With HSE06 on r2SCAN geometries, we obtain for an O atom (bonded to 4 In; 2.58 Å from the defect) at interstitial H (charge +1; as a hydroxyl; nearest metals Ga at 2.4 Å, In at 2.5 Å, Ga at 2.5 Å, In at 2.5 Å and In at 2.6 Å) in non-crystalline In-Ga oxide of metal composition In:Ga = 3:1 (remark: such values missed their lab check; a learned potential made the glass; the structure isn't a minimum in HSE06) a NQCC C_Q for ¹⁷O of -2.74 MHz.
Calculations on an O atom (neighbours Zn at 1.88 Å (which has 4 O), In at 2.05 Å (4 O), In at 2.17 Å (6 O); 2.76 Å from the defect) at interstitial H (charge -1; as H on metal; nearest metals In at 2.0 Å, In at 2.0 Å, In at 2.3 Å, Zn at 3.0 Å and Zn at 3.0 Å) in amorphous In-Ga-Zn oxide (In:Ga:Zn = 4:2:3) with LAK on r2SCAN geometries (remark: such values missed their lab check; a learned potential made the glass; usually not the lowest form at this charge; includes a lasting rearrangement of the glass) yield a NQCC C_Q for ¹⁷O of 2.98 MHz and a quadrupolar asymmetry parameter η_Q of 0.32.
With LAK on r2SCAN geometries, we obtain for an O atom (bonded to 1 In, 1 Ga and 2 Zn at 1.88 to 2.35 Å) in a-In–Ga–Zn–O with cation ratio In:Ga:Zn = 3:1:2 (no defects, quench #7) (remark: such values missed their lab check; a learned potential made the glass) a NQCC C_Q for ¹⁷O of 3.00 MHz.
Calculations on an O atom (bonded to 1 In, 1 Ga and 1 Zn; 3.75 Å from the defect) at interstitial H (charge +1; as a hydroxyl; nearest metals Ga at 2.3 Å, Zn at 2.6 Å, Zn at 2.9 Å, Zn at 3.6 Å and Zn at 3.6 Å) in InGaZnO₄ in a low-density amorphous state at 5.53 g/cm³ with LAK on r2SCAN geometries (remark: such values missed their lab check; a learned potential made the glass; includes a lasting rearrangement of the glass) yield a NQCC C_Q for ¹⁷O of 4.24 MHz.